Simulation summary

- clean monoclinic HfO₂(-111) surface, surface Hf atom (bonded to 6 O, and to O of the adsorbate; 1.1 Å below the adsorbate-free surface's top heavy atom) beside intact adsorbed N2O, at a coverage of 0.76/nm²: r2SCAN+rVV10 shortest Hf–O bond length 2.03 Å, longest Hf-O bond distance 2.26 Å, surface–adsorbate Hf–O bond length 2.49 Å